Simulation summary

Within r2SCAN+rVV10, the reaction MoCl5 → MoCl4(Cl)* + Cl* (in which the surface's Si-Cl bond parts, with what it took from the surface in brackets) on Si(100)-(2×1), with one Cl on each dimer atom (1.18 nm² cell) (remark: not checked against measurements) is found to have a ΔE_rxn (separated reactants → adsorbed products) of -0.36 eV.
The reaction HfCp(NMe2)3 → Hf(C5H5)(NMe2)2* + NMe2* (HfCp(NMe2)3 = (cyclopentadienyl)tris(dimethylamido)hafnium) on non-crystalline HfO2 with an areal fluorine density of 6.7 atoms nm⁻² (lateral cell area: 1.19 nm²) was studied in ωB97M-V//r2SCAN+rVV10 (remark: not checked against measurements; one patch of a glass that a learned potential made; the slab has a lower form), where its adsorbed-product state energy with respect to the isolated reactants (with annealing of the surface) equals -2.62 eV.
The reaction C5H13O3Si* + H2O → C5H14O3Si + OH* at a full inhibitor layer of trimethoxy(propyl)silane (bound by Si(nPr)(OMe)3 + H* → SiC5H13O2* + CH4O; 1.8 per nm²) on TiN(111), with a full layer of O in the places of the next N, and H on one O in three (1.62 nm² cell) was studied in r2SCAN+rVV10 (remark: this method missed its lab check on layers' densities and losses), where its ΔE_rxn (separated reactants → adsorbed products) equals -0.44 eV, its reaction energy between isolated reactants and isolated products equals 1.17 eV and its energy required to desorb the gaseous product equals 1.61 eV.
Within optB88-vdW//r2SCAN+rVV10, the reaction [C2H3O2]* + MoO2(acac)2 → acac* + [C2H3O2]MoO2(acac)* (MoO2(acac)2 = bis(acetylacetonato)dioxomolybdenum) at a full inhibitor layer of acetic acid (bound by AcOH + OH* → C2H3O2* + H2O; 5.4 per nm²) on amorphous Al2O3 with 7.2 OH per nm² (1.11 nm² cell) (remark: not checked against measurements; one patch of a glass that a learned potential made; the reference layer relaxed to a lower form; the slab has a lower form) is found to have a ΔE_rxn (separated reactants → adsorbed products) of 0.14 eV.
The reaction O-H* + Ru(EtCp)2 → O-Ru(EtCp)* + EtCpH (Ru(EtCp)2 = bis(ethylcyclopentadienyl)ruthenium) at a full inhibitor layer of butylphosphonic acid (bound by BuPO3H2 → PC4H10O3* + H*; 2.8 per nm²) on native oxide of Co metal (wurtzite CoO(0001) model, 5.7 bridging OH groups per nm²) (lateral cell area: 1.40 nm²) was studied in HSE06-D3(BJ)//r2SCAN+rVV10 (remark: not checked against measurements; other bonds change too), where its ΔE_rxn (separated reactants → adsorbed products) equals 2.05 eV.
Within HSE06-D3(BJ)//r2SCAN+rVV10, the reaction O-[C10H23Si]* + MoO2Cl2 → O-MoOCl2(O[C10H23Si])* at a full inhibitor layer of (dimethylamino)dimethyl(octyl)silane (bound by SiMe2(nOct)(NMe2) + H* → SiC10H23* + C2H7N; 2.8 per nm²) on a-SiO2 slab with 4.1 surface OH per nm² (lateral cell area: 1.45 nm²) (remark: not checked against measurements; one patch of a glass that a learned potential made; the slab has a lower form) is found to have a ΔE_rxn (separated reactants → adsorbed products) of -0.20 eV.
The reaction Ru(dmpd)2 → C14H21Ru* + H* (by C-H scission; Ru(dmpd)2 = bis(2,4-dimethylpentadienyl)ruthenium) on bare Pt(111) (1.07 nm² cell) was studied in optB88-vdW//r2SCAN+rVV10 (remark: not checked against measurements; its electronic state is in doubt), where its ΔE_rxn (separated reactants → adsorbed products) equals -1.75 eV.
Within rev-vdW-DF2//r2SCAN+rVV10, the reaction RuO4 → RuO4* (between the inhibitors) at a full inhibitor layer of butanoic acid (bound by nPrCOOH → C4H7O2* + ½ H2; 6.3 per nm²) on bare Ru(0001) surface (lateral cell area: 1.57 nm²) (remark: not checked against measurements; the inhibitors move aside, over an unknown barrier) is found to have a ΔE_rxn (separated reactants → adsorbed products) of -2.55 eV.
The reaction [C6H6N]* + Si(OH)(OtBu)3 → OH* + [C6H6N]Si(OtBu)3* (Si(OH)(OtBu)3 = tris(tert-butoxy)(hydroxy)silane) at a full inhibitor layer of aniline (bound by aniline → C6H6N* + ½ H2; 2.7 per nm²) on bare W(110) surface (lateral cell area: 1.48 nm²) was studied in r2SCAN+rVV10 (remark: not checked against measurements), where its ΔE_rxn (separated reactants → adsorbed products) equals -0.69 eV.
Within HSE06-D3(BJ)//r2SCAN+rVV10, the reaction Ru(cymene)(chd·H)* + H2 → RuH(cymene)(chd·H)* + H* (with that H on an atom that held the fragment) on β-Si3N4(0001) with 6.0 OH and 6.0 NH per nm², carrying the product of O-H* + Ru(cymene)(chd) → O-Ru(cymene)(chd·H)* (lateral cell area: 1.50 nm²) (remark: not checked against measurements; a product has no bond to the surface, and might desorb; other bonds change too; the slab has a lower form) is found to have an adsorbed-product state energy with respect to the isolated reactants (with annealing of the surface) of -0.55 eV.
The reaction O-H* + Ti(NMe2)4 → O-Ti(NMe2)3* + HNMe2 (Ti(NMe2)4 = tetrakis(dimethylamido)titanium) on disordered RuO2 layer on Ru(0001), with 3.8 OH per nm² (a model of ruthenium's native oxide) (1.57 nm² cell) was studied in r2SCAN+rVV10 (remark: not checked against measurements; its electronic state is in doubt; one patch of a glass that a learned potential made), where its reaction energy between isolated reactants and isolated products equals -2.55 eV and its energy required to desorb the gaseous product equals 1.17 eV.
The reaction [C6H12BO2]* + HfCl4 → Cl* + [C6H12BO2]HfCl3* at a full inhibitor layer of pinacolborane (bound by HBpin → BC6H12O2* + ½ H2; 2.7 per nm²) on bare Cu(111) surface (lateral cell area: 1.48 nm²) was studied in rev-vdW-DF2//r2SCAN+rVV10 (remark: not checked against measurements), where its ΔE_rxn (separated reactants → adsorbed products) equals 0.65 eV.
Within optB88-vdW//r2SCAN+rVV10, the reaction Si-H* + SiCl4 → Si-Cl* + SiHCl3 on Si0.5Ge0.5(100)-(2×1) slab with one H adsorbed on each atom of the surface dimers (lateral cell area: 1.22 nm²) (remark: not checked against measurements; one random arrangement of the alloy) is found to have a ΔE_rxn (separated reactants → adsorbed products) of -0.58 eV, a reaction energy between isolated reactants and isolated products of -0.16 eV and an energy required to desorb the gaseous product of 0.42 eV.
The reaction Hf(NEtMe)4 → C12H31HfN4* + H* (by C-H scission, with the H going to the surface's N; Hf(NEtMe)4 = tetrakis(ethylmethylamido)hafnium) on uncovered cubic TaN(100) in a distorted form (lateral cell area: 1.54 nm²) was studied in RPBE//r2SCAN+rVV10 (remark: not checked against measurements; a structure isn't fully relaxed; its electronic state is in doubt; the ideal slab's distortion is peculiar to this cell), where its adsorbed-product state energy with respect to the isolated reactants (with annealing of the surface) equals 0.00 eV.
The reaction N-H* + RuCp2 → N-Ru(C5H5)* + CpH (RuCp2 = bis(cyclopentadienyl)ruthenium) on amorphous Si2N2O (1.7 NH2/nm², 3.4 OH/nm², 3.4 NH/nm²) (lateral cell area: 1.18 nm²) was studied in rev-vdW-DF2//r2SCAN+rVV10 (remark: not checked against measurements; its edge-sharing tetrahedra may be unusually reactive; one patch of a glass that a learned potential made; the slab has a lower form), where its ΔE_rxn (separated reactants → adsorbed products) equals 0.92 eV, its reaction energy between isolated reactants and isolated products equals 2.60 eV and its energy required to desorb the gaseous product equals 1.68 eV.
The reaction Ru(PhEt)(Et-chd·H)* + H2 → RuH(PhEt)(Et-chd·H)* + H* (with that H on an atom that held the fragment) on hydroxylated monoclinic ZrO2(-111), with 4.5 bridging OH per nm², carrying the product of O-H* + Ru(PhEt)(Et-chd) → O-Ru(PhEt)(Et-chd·H)* (lateral cell area: 1.33 nm²) was studied in r2SCAN+rVV10 (remark: not checked against measurements; the reference surface relaxed to a lower form; the surface rearranged as it relaxed), where its adsorbed-product state energy with respect to the isolated reactants (with annealing of the surface) equals -0.35 eV.